tetragonal Al₃N₂As (I4̄m2, #119), under biaxial strain of +0.75% in the (001) plane
functional: PET-OMAD-S (machine-learned potential)
strain energy: 0.673 meV per atom
mean biaxial stress (tension positive): 1.052 GPa

tetragonal Hf₃Y₄ (I4/mmm, #139), under biaxial strain of +3% in the (001) plane
functional: r2SCAN
strain energy: 7.906 meV per atom
mean biaxial stress (tension positive): 1.257 GPa

tetragonal GaFeY (P4/nmm, #129), under biaxial strain of +1% in the (110) plane
functional: PET-OMAD-S (machine-learned potential)
strain energy: 1.710 meV per atom
mean biaxial stress (tension positive): 1.487 GPa

C4N5Se3 (P-1), -1% biaxial strain in the (001) plane
functional: rVV10
strain energy: 0.521 meV per atom
mean biaxial stress (tension positive): -0.638 GPa

hexagonal Ag₃Ni₂Y₃ (P6̄2m, #189), under biaxial strain of +2% in the (0001) plane
functional: PBEsol
strain energy: 6.542 meV per atom
mean biaxial stress (tension positive): 2.403 GPa

NbMo3Co3 (P-6m2), -2.25% uniaxial strain along [11-20]
functional: PET-OMat-S (machine-learned potential)
strain energy: 7.273 meV per atom
stress along the uniaxial loading direction (positive for tension): -7.690 GPa

rhombohedral WV₃Ta₂ (R3̄m, #166), under biaxial strain of -1% in the (112̄0) plane
functional: r2SCAN
strain energy: 3.579 meV per atom
mean biaxial stress (tension positive): -3.770 GPa

monoclinic RhCs₃F₆ (C2/m, #12), [010] axis strained by +2%, remaining dimensions unchanged
functional: r2SCAN
strain energy: 0.691 meV per atom
stress along the uniaxial loading direction (positive for tension): 0.925 GPa

tetragonal InCo₂MnN (P4/mmm, #123), -0.8% strain applied along the [001] axis
functional: r2SCAN
remark: doubtful
strain energy: 0.811 meV per atom
stress along the uniaxial loading direction (positive for tension): -2.716 GPa

trigonal B₅AlP₅As (P3m1, #156), -1.5% strain applied along the [112̄0] axis
functional: GFN1-xTB (tight binding)
strain energy: 2.551 meV per atom
stress along the uniaxial loading direction (positive for tension): -4.036 GPa

triclinic C₂H₆N₁₀S₂ (P1̄, #2), under biaxial strain of -0.5% in the (001) plane
functional: r2SCAN+D3(BJ)
strain energy: 0.079 meV per atom
mean biaxial stress (tension positive): -0.258 GPa

monoclinic HgMgS₂ (Cm, #8), under biaxial strain of -2% in the (001) plane
functional: r2SCAN
strain energy: 4.051 meV per atom
mean biaxial stress (tension positive): -1.324 GPa